[LDA] AgCuAl2S2Te2 [C2]: calculated smallest direct gap = 0.854 eV
[GGA-PBEsol] Cd2Hg2ZnS5 [I-4m2]: calculated smallest direct gap = 0.443 eV
[HSE] rock-salt InN [Fm-3m], +2.25% shear strain between [110] and [001]: calculated smallest direct gap = 1.824 eV, energy relative to the unstrained cell = 2.749 meV/atom, shear stress = 3.134 GPa [experiment: unstrained InN (P63mc): band gap = 0.7 eV (300 K, direct)]
[DD-RSH-CAM] BrH₄ILi₂O₂ [Pmm2, #25], -0.5% uniaxial deformation along [001]: calculated smallest direct gap = 6.522 eV
[r²SCAN+D3(BJ)] FI₂Y [P6₃/mmc, #194], ε_biax = -3% in the (112̄0) plane: calculated smallest direct gap = 2.868 eV
[GGA-PBEsol] LuSe₄Ta [P2/c, #13], -3% uniaxial deformation along [010]: calculated smallest direct gap = 0.588 eV
[SCAN] germanium disulphide (GeS₂) [Pnnm, #58]: calculated smallest direct gap = 0.764 eV
[r²SCAN] Al3P2As [I-4m2], +1.5% biaxial strain in the (001) plane, other dimensions held: calculated smallest direct gap = 2.232 eV
[M06-2X] As₄GeMg₂Pb [I4̄, #82]: calculated smallest direct gap = 2.935 eV
[r²SCAN+D3(BJ)-ATM] ordered ZnS₀.₂₅Se₀.₇₅ [I4̄2m, #121]: calculated smallest direct gap = 2.043 eV
[LDA] Bi₂CaO₆Zr [R3, #146], 1.5 GPa: calculated smallest direct gap = 3.239 eV
[sX-LDA] Sb₂Se₂Te [R3̄m, #166]: calculated smallest direct gap = 0.540 eV